Computed values

Q: What does HSE06-D3(BJ)//r2SCAN+rVV10 give for the reaction RuCp2 → Ru(C5H5)* + C5H5* (opening one of the surface's Si-O bonds; RuCp2 = bis(cyclopentadienyl)ruthenium) on a-SiO₂ (F coverage: 4.1 nm⁻²) (1.45 nm² cell) (remark: r2SCAN+rVV10 missed its lab check on barriers; one patch of a glass that a learned potential made; the slab has a lower form)?
A: The activation barrier relative to the adsorbed state is 3.51 eV and the TS energy relative to separated reactants is 2.78 eV.

Task: estimate the transition-state theory on optB88-vdW//r2SCAN+rVV10 result for the reaction MoOCl4 → MoOCl3* + Cl* on H-terminated Ru(0001) with one H atom in every fcc hollow (1.01 nm² cell, gas at 10 Pa) (remark: r2SCAN+rVV10 missed its lab check on sticking probabilities; another reaction may be faster; crowded by its periodic images; the adsorbed molecule is an ion; the product can fall back, so it assumes a further step that takes 1 s; the saddle may be that of another motion).
Answer: base-10 logarithm of the per-site net rate in s⁻¹ at 150 °C, assuming no competing reactions -10.1, base-10 logarithm of the per-site net rate in s⁻¹ at 250 °C, assuming no competing reactions -10.5, base-10 logarithm of the per-site net rate in s⁻¹ at 350 °C, assuming no competing reactions -10.7 and base-10 logarithm of the per-site net rate in s⁻¹ at 450 °C, assuming no competing reactions -10.8

Task: estimate the transition-state theory on rev-vdW-DF2//r2SCAN+rVV10 result for the reaction Hf(MeCp)2Me2 → C14H19Hf* + H* (by C-H scission; Hf(MeCp)2Me2 = dimethylbis(methylcyclopentadienyl)hafnium) at a full inhibitor layer of aniline (bound by aniline → C6H6N* + ½ H2; 2.7 per nm²), less one molecule per cell, on bare (110) face of tungsten (1.48 nm² cell, gas at 10 Pa) (remark: not checked against measurements; assumes that the H is carried off; with estimated vibrations).
Answer: base-10 logarithm of the per-site net rate in s⁻¹ at 150 °C, assuming no competing reactions 4.1, base-10 logarithm of the per-site net rate in s⁻¹ at 250 °C, assuming no competing reactions 3.8 and base-10 logarithm of the per-site net rate in s⁻¹ at 350 °C, assuming no competing reactions 2.9

Q: What does ωB97M-V//r2SCAN+rVV10 give for the reaction Ru(C6H6)(chd·H)* + H2 → Ru(chd·H)(H2)* + C6H6 (with the co-reactant's H-H bond parted) on amorphous HfO₂ at 6.7 OH·nm⁻² bearing the O-Ru(C₆H₆)(chd·H)* species left when Ru(C₆H₆)(chd) reacts with O-H* and the H goes onto the chd ring (1.19 nm² cell) (remark: not checked against measurements; a structure isn't fully relaxed; one patch of a glass that a learned potential made)?
A: The reaction energy before product desorption, relative to the separated reactants is -0.45 eV, the E(separated products) − E(separated reactants) is 0.45 eV and the ΔE_des (gaseous product) is 0.90 eV.

Q: What does transition-state theory on r2SCAN+rVV10 give for H2 adsorbed on β-Si3N4(0001) with 6.0 OH and 6.0 NH per nm², carrying the product of Mo(cht)(CO)3 → Mo(cht)(CO)2* + CO (1.50 nm² cell, gas at 10 Pa) (remark: not checked against measurements; the precursor's own reaction is doubtful; the slab has a lower form)?
A: The common logarithm of the fraction of sites occupied by the intact molecule at equilibrium at 250 °C, disregarding reactions is -7.7.

Q: What does transition-state theory on optB88-vdW//r2SCAN+rVV10 give for the reaction [C4H9S]* + InMe3 → Me* + [C4H9S]InMe2 (InMe3 = trimethylindium) at a full inhibitor layer of butanethiol (bound by BuSH → C4H9S* + ½ H2; 5.6 per nm²), less one molecule per cell, on bare TiN(100) slab (1.78 nm² cell, gas at 10 Pa) (remark: not checked against measurements; in the adsorbed product the ligand only bridges to the surface; the reference layer relaxed to a lower form; the separated products may be too high; with estimated vibrations)?
A: The base-10 logarithm of the product desorption rate constant in s⁻¹ at 250 °C is 6.1.

Task: estimate the transition-state theory on optB88-vdW//r2SCAN+rVV10 result for the reaction MoH2(C5H5)* + H2 → MoH3(C5H5)* + H* (with that H on an atom that held the fragment) on hydroxylated monoclinic ZrO2(-111), with 4.5 bridging OH per nm², carrying the product of O-H* + MoCp2H2 → O-MoH2(C5H5)* + CpH (1.33 nm² cell, gas at 10 Pa) (remark: not checked against measurements; a higher saddle may lie on the way; an unconfirmed saddle; from a constrained structure, not a true saddle; the product can fall back, so it assumes a further step that takes 1 s).
Answer: base-10 logarithm of the per-site net rate in s⁻¹ at 150 °C, assuming no competing reactions -7.4, base-10 logarithm of the per-site net rate in s⁻¹ at 250 °C, assuming no competing reactions -8.0, base-10 logarithm of the per-site net rate in s⁻¹ at 350 °C, assuming no competing reactions -8.4 and base-10 logarithm of the per-site net rate in s⁻¹ at 450 °C, assuming no competing reactions -8.6

Task: estimate the rev-vdW-DF2//r2SCAN+rVV10 result for the reaction [C6H6N]* + Ru(tmm)(CO)3 → [C6H6N]Ru(tmm)(CO)2* + CO (Ru(tmm)(CO)3 = tricarbonyl(trimethylenemethane)ruthenium) at a full inhibitor layer of aniline (bound by aniline + OH* → C6H6N* + H2O; 3.6 per nm²), less one molecule per cell, on model of the native oxide film on cobalt, wurtzite CoO(0001) with bridging OH at a surface density of 5.7 nm⁻² (1.40 nm² cell) (remark: not checked against measurements; a higher saddle may lie on the way; from a constrained structure, not a true saddle; the constraint may raise the top; this method nearly closes the oxide's gap).
Answer: TS energy relative to separated reactants 3.19 eV and activation barrier relative to the adsorbed state 3.77 eV

Q: What does transition-state theory on optB88-vdW//r2SCAN+rVV10 give for the reaction Ru(tmm)(CO)3 → Ru(tmm)(CO)2* + CO* (Ru(tmm)(CO)3 = tricarbonyl(trimethylenemethane)ruthenium) at a full inhibitor layer of acetylacetone (enol) (bound by Hacac → C5H7O2* + ½ H2; 2.7 per nm²), less one molecule per cell, on bare (111) face of copper (1.48 nm² cell, gas at 10 Pa) (remark: not checked against measurements; an unconfirmed saddle; the inhibitors move aside, over an unknown barrier; the product can fall back, so it assumes a further step that takes 1 s; with estimated vibrations)?
A: The base-10 logarithm of the per-site net rate in s⁻¹ at 150 °C, assuming no competing reactions is -1.1.

Q: What does rev-vdW-DF2//r2SCAN+rVV10 give for the reaction O-H* + InMe3 → O-InMe2* + CH4 (InMe3 = trimethylindium) at a full inhibitor layer of (dimethylamino)trimethylsilane (bound by SiMe3(NMe2) + H* → SiC3H9* + C2H7N; 2.7 per nm²) on a-Al₂O₃ (7.2 OH/nm²) (1.11 nm² cell) (remark: not checked against measurements; one patch of a glass that a learned potential made; the slab has a lower form)?
A: The reaction energy before product desorption, relative to the separated reactants is -1.74 eV.

Task: estimate the rev-vdW-DF2//r2SCAN+rVV10 result for the reaction [C5H4N]* + MoO2Cl2 → Cl* + [C5H4N]MoO2Cl* at a full inhibitor layer of pyridine (bound by pyridine → C5H4N* + ½ H2; 4.6 per nm²) on bare Mo(110) (1.54 nm² cell) (remark: not checked against measurements).
Answer: reaction energy before product desorption, relative to the separated reactants -0.27 eV

Task: estimate the transition-state theory on r2SCAN+rVV10 result for the reaction O-H* + HfCl4 → O-HfCl3* + HCl at a full inhibitor layer of aniline (bound by aniline + OH* → C6H6N* + H2O; 3.3 per nm²), less one molecule per cell, on (0001) facet of hexagonal La₂O₃ bearing 10.0 hydroxyl (OH) groups per square nanometer (1.20 nm² cell, gas at 10 Pa) (remark: not checked against measurements; from a constrained structure, not a true saddle; the slab has a lower form; the surface has many forms, and lower ones may exist; the true top may be higher; with estimated vibrations).
Answer: kB T² d ln k/dT for the reaction from the adsorbed state at 250 °C 0.59 eV, log10 of the frequency factor for reaction of the adsorbed molecule in s⁻¹ at 250 °C 15.0, log10 of the forward rate constant from the adsorbed state (s⁻¹) at 250 °C 9.3 and log10 of the reaction probability per surface collision at 250 °C 0.0

Task: estimate the r2SCAN+rVV10 result for the reaction Ru(PhEt)* + H2 → Ru(H2)* + PhEt (with the co-reactant's H-H bond parted) on AlN(0001), with NH2 on three in four of the top Al atoms and NH3 on the rest, carrying the product of Ru(PhEt)(Et-chd) → Ru(PhEt)* + Et-chd (1.00 nm² cell) (remark: not checked against measurements; the polar slab has an unscreened field; the precursor's own reaction is doubtful).
Answer: E(separated products) − E(separated reactants) 0.86 eV

Q: What does transition-state theory on HSE06-D3(BJ)//r2SCAN+rVV10 give for the reaction Ge-H* + Ru(EtCp)2 → Ge-Ru(EtCp)* + EtCpH (Ru(EtCp)2 = bis(ethylcyclopentadienyl)ruthenium) at a full inhibitor layer of (dimethylamino)trimethylsilane (bound by SiMe3(NMe2) + H* → SiC3H9* + C2H7N; 3.3 per nm²) on Si0.5Ge0.5(100), with OH on each dimer's Si and H on its Ge, on alternate sides of the row (1.22 nm² cell, gas at 10 Pa) (remark: not checked against measurements; a structure isn't fully relaxed; from a constrained structure, not a true saddle; one random arrangement of the alloy; with estimated vibrations)?
A: The kB T² d ln k/dT for the reaction from the adsorbed state at 250 °C is 6.67 eV, the log10 of the forward rate constant from the adsorbed state (s⁻¹) at 250 °C is -50.7 and the log10 of the reaction probability per surface collision at 250 °C is -64.5.

Task: estimate the transition-state theory on rev-vdW-DF2//r2SCAN+rVV10 result for the reaction N-H* + HfCp(NMe2)3 → N-Hf(NMe2)3* + CpH (HfCp(NMe2)3 = (cyclopentadienyl)tris(dimethylamido)hafnium) on Si(100)-2×1 fully covered by H–Si–Si–NH₂ dimers with the same orientation along the row (1.18 nm² cell, gas at 10 Pa) (remark: this method missed its lab check on sticking probabilities; a higher saddle may lie on the way; crowded by its periodic images; with estimated vibrations).
Answer: base-10 logarithm of the per-site net rate in s⁻¹ at 150 °C, assuming no competing reactions -14.8, base-10 logarithm of the per-site net rate in s⁻¹ at 250 °C, assuming no competing reactions -13.0, base-10 logarithm of the per-site net rate in s⁻¹ at 350 °C, assuming no competing reactions -11.7 and base-10 logarithm of the per-site net rate in s⁻¹ at 450 °C, assuming no competing reactions -10.8